3C-SiC (F-43m), Cu on Si's site, charge -1, 2 unpaired electrons, no free-carrier scattering, 1e20 defects/cm³
functional: PBEsol (partly with r2SCAN force constants) + T-matrix and Boltzmann transport
remark: the same calculation in r2SCAN missed its lab check on dopants that give free carriers; the defect's scattering is probably a little low; leaves out scattering by the defect's spin or reorientation; rough, as its electronic state depends on the k-points; sensitive to a small gap between the defect's levels
mean phonon-defect scattering rate from the force-constant change alone (2 THz): 64 ns⁻¹
mean phonon-defect scattering rate from the force-constant change alone (3 THz): 1100 ns⁻¹
mean phonon-defect scattering rate from the force-constant change alone (4 THz): 320 ns⁻¹
mean phonon-defect scattering rate from the force-constant change alone (6 THz): 140 ns⁻¹
mean phonon-defect scattering rate from the force-constant change alone (8 THz): 160 ns⁻¹
mean phonon-defect scattering rate from the force-constant change alone (12 THz): 110 ns⁻¹